crystal, space group, system, functional, remark, result
AlPt, P213, "unsupported (100) film with a thickness of 0.49 nm, made, 4 atomic layers, both surfaces Al/Pt-terminated and cut 0.92 Å above the next Al/Pt plane, T = 300 K, transport along the lower-conductivity in-plane <100> direction", PBEsol + non-self-consistent spin-orbit coupling on rescaled r2SCAN geometries, not checked against measurements, ballistic Landauer conductance per unit width at μ − E_F = -0.2 eV 4.19 G₀/nm; ballistic Landauer conductance per unit width at μ − E_F = -0.1 eV 4.29 G₀/nm; ballistic Landauer conductance per unit width at μ − E_F = +0.1 eV 3.80 G₀/nm; ballistic Landauer conductance per unit width at μ − E_F = +0.2 eV 4.08 G₀/nm
Mo, Im-3m, "free-standing 0.63 nm thick (100) film, 4 atomic layers, with 10.1 Cl atoms/nm² adsorbed in an ordered layer on the top face, 300 K, current along [001]", r2SCAN, not checked against measurements; the adsorbed atoms are so close that they probably repel and overlap, conductance per unit width in the ballistic limit 5.05 G₀/nm; area-specific ballistic conductance G_bal/A 0.620 ×10¹⁵ S/m²; (G_bal/A)/(G_bal/A)_bulk 0.504; conductivity relative to bulk at the same constant relaxation time 0.293
AlRu, Pm-3m, "unsupported (111) film with a thickness of 3.01 nm, made, 35 atomic layers thick, Al-terminated top and bottom, current in the [10-1] direction at 300 K", PBEsol + non-self-consistent spin-orbit coupling on rescaled r2SCAN geometries, not checked against measurements, conductance per unit width in the ballistic limit 33.4 G₀/nm; area-specific ballistic conductance G_bal/A 0.862 ×10¹⁵ S/m²; (G_bal/A)/(G_bal/A)_bulk 0.645; conductivity relative to bulk at the same constant relaxation time 0.406
CoSi2, Fm-3m, "unsupported (111) film with a thickness of 0.82 nm, made, 8-layer slab, Si-terminated on both sides, outermost Si–Si interlayer spacing 1.53 Å before relaxation, transport along [10-1] at 300 K", PBEsol on rescaled r2SCAN geometries, not checked against measurements, conductance per unit width in the ballistic limit 6.62 G₀/nm; area-specific ballistic conductance G_bal/A 0.627 ×10¹⁵ S/m²; (G_bal/A)/(G_bal/A)_bulk 0.780; conductivity relative to bulk at the same constant relaxation time 0.683